Formula  Case  Theory  Remark  Free-surface segregation energy from an interstitial site in bulk TiSi2 (negative if bound) (solute on the TiSi2 fracture surface) [eV]
interstitial B at the C54-TiSi₂(001)/Ti-terminated TiN(111) coincidence interface  one solute atom per 1.38 nm², matched at 7:19 surface cells, rotated by 4.2°, TiN strained by -3.1% and -3.6%, with a the shortest axis and c the longest  r2SCAN meta-GGA  not checked against measurements; an idealized interface, with no sites tried inside the TiN; may not be fully relaxed; the host has moments that may be an artifact; the interface was relaxed in a higher electronic state; the conductor would break within itself first  -1.12